DFT results

compound, symmetry, case, theory, formation energy per atom [eV atom⁻¹]
tetragonal Hf3Ge2, P4/mbm, r²SCAN-relaxed geometry, RPA, -0.7
cubic Tm2CdS4, Fd-3m, -, PBEsol, -1.7